Calculated properties

Calculations on a neutral Nb vacancy in TaNbCN (R3m) (28-atom cell, from the pure elements) with DFT-PBEsol yield an E_f of 2.37 eV.
With DFT-PBEsol, we obtain for neutral hydrogen at an interstitial site in D019 Ti3Al (Al-rich limit, 24-atom supercell) an E_f of -0.83 eV.
With DFT-r2SCAN, we obtain for a neutral hafnium vacancy defect in Hf2Ta3C5 (C2/m) (relative to the pure elements, supercell of 30 atoms) an E_f of 7.58 eV.
With r²SCAN+D3(BJ), we obtain for neutral hydrogen at an interstitial site in NbWMo2S8 (Pmm2) (relative to the pure elements, supercell of 24 atoms) an E_f of -0.23 eV.
Calculations on a neutral lanthanum vacancy defect in LaPd5 (P6/mmm) (Pd-rich limit, 36-atom supercell) with DFT-PBE yield an E_f of 2.22 eV.
Calculations on a neutral oxygen vacancy defect in Cu2O (P4_2/nnm) (+0.8% biaxial (001) strain, 24-atom supercell, Cu-rich conditions) with DFT (LDA) (remark: doubtful: it includes the strain energy of another functional's geometry) yield an E_f of 1.32 eV.
Calculations on a neutral titanium vacancy defect (site 2 of 2) in 6H-BaTiO3 (relative to the pure elements, supercell of 30 atoms) with DFT-PBE yield an E_f of 14.42 eV.
Calculations on a neutral Al interstitial in MgInAlO4 (R3m) (28-atom cell, from the pure elements) with MACE-MPA-0 (machine-learned potential) yield an E_f of 3.65 eV.
With DFT-PBE, we obtain for a neutral Y-on-Al antisite in YAlO3 (R32) (40-atom cell, from the pure elements) (remark: doubtful: it includes the strain energy of another functional's geometry) an E_f of -1.40 eV.
With MACE-MPA-0+D3(BJ) (machine-learned potential), we obtain for a neutral Ti vacancy in TiSnS4 (P3m1) (24-atom cell, from the pure elements) an E_f of 7.11 eV.
Calculations on a neutral Mn-on-Li antisite (site 2 of 3) in layered Li2MnO3 (C2/m) (36-atom cell, from the pure elements) with DFT-r2SCAN (remark: doubtful: it includes the strain energy of another functional's geometry) yield an E_f of 1.87 eV.
With MACE-MPA-0 (machine-learned potential), we obtain for neutral interstitial zirconium in ZrPtSe3Te (P3m1) (relative to the pure elements, supercell of 24 atoms) (remark: doubtful: it includes the strain energy of another functional's geometry) an E_f of -1.52 eV.